Simulation summary

compound & symmetry & method & heat of formation [eV per atom] \\
\hline
ruthenium nitride (Ru2N) & I41/amd, #141 & DFT-PBEsol & 0.39 \\
zinc cadmium telluride (ZnCd3Te4) & P-43m, #215 & DFT (r2SCAN) & -0.56 \\